amorphous SiO2 terminated with 2.1 OSiMe3 and 2.1 OH per nm², surface C atom (bonded to 3 H, and to C of the adsorbate; 0.2 Å above the adsorbate-free surface's top heavy atom) beside reacted MeCHO (turned into C3H7O (with CH3 from the slab, on Si)), areal coverage of 0.69 per square nanometer by r2SCAN ΔSCF on r2SCAN+rVV10 geometries (remark: its lab check passed, but had no case like this; one small patch, and a learned potential made the glass; the surface is metastable, as it has a lower form; other products may be lower) → EB(C 1s) (adsorbate-free surface E_vac = 0, calibrated to one experimental line) 289.36 eV
clean monoclinic HfO2(001) surface, C atom (in C6H16NSi; bonded to 3 H and C; one of 4 alike) of reacted SiH3(NiPr2) (split into C6H16NSi (on Hf and O) and H (on Hf)), areal coverage of 0.95 per square nanometer by PBEsol ΔSCF on r2SCAN+rVV10 geometries (remark: its lab check passed, but had no case like this; the surface is metastable, as it has a lower form; other products may be lower) → EB(C 1s) (adsorbate-free surface E_vac = 0, calibrated to one experimental line) 290.28 eV
pristine Ru(0001), C atom (bonded to 3 H and C; one of 3 alike) of intact adsorbed tBuOH, areal coverage of 0.99 per square nanometer by RPBE ΔSCF on r2SCAN+rVV10 geometries (remark: its lab check passed, but had no case like this) → C 1s BE (vs. EF, one-point calibration to experiment) 284.61 eV
pristine Cu(111), C atom (bonded to 3 H and C; one of 3 alike) of intact adsorbed tBuNHNH2, areal coverage of 1.14 per square nanometer by RPBE ΔSCF on r2SCAN+rVV10 geometries (remark: its lab check passed, but had no case like this; the hole is probably overscreened in this small cell) → C 1s BE (vs. EF, one-point calibration to experiment) 285.45 eV
OH/H-terminated Si(100)-(2×1) (one of each per dimer, all OH on the same side of the dimer row), C atom (in a molecule with no bond to the surface; bonded to 3 H and C) of intact adsorbed EtCOOH, areal coverage of 0.85 per square nanometer by r2SCAN ΔSCF on r2SCAN+rVV10 geometries (remark: the surface is metastable, as it has a lower form; at best metastable, as a reacted form is lower) → EB(C 1s) (adsorbate-free surface E_vac = 0, calibrated to one experimental line) 289.92 eV
OH/NH-terminated β-Si3N4(0001) with 6.0 OH nm⁻² and 6.0 NH nm⁻², C atom (in C11H24N3Zr; bonded to 3 H and N; one of 6 alike) of reacted ZrCp(NMe2)3 (turned into C11H24N3Zr (with H from the slab, on O)), areal coverage of 0.67 per square nanometer by PBEsol ΔSCF on r2SCAN+rVV10 geometries (remark: its lab check passed, but had no case like this; the surface is metastable, as it has a lower form; other products may be lower) → EB(C 1s) (adsorbate-free surface E_vac = 0, calibrated to one experimental line) 290.61 eV
bare Mo(110), C atom (bonded to 3 H and C, and to Mo of the surface) of intact adsorbed Ta(NtBu)(NEt2)3, coverage 0.65 per nm² by RPBE ΔSCF on r2SCAN+rVV10 geometries (remark: its lab check passed, but had no case like this) → C 1s BE (vs. EF, one-point calibration to experiment) 284.58 eV